First-principles data

amorphous oxide of In and Zn in the atomic ratio 2:1, In atom (bonded to 5 O at 2.02 to 2.47 Å), no defects, quench #5 | LAK on r2SCAN geometries (remark: such values missed their lab check, which had only other elements; a learned potential made the glass) | ¹¹⁵In NMR quadrupolar coupling parameter C_Q: -436 MHz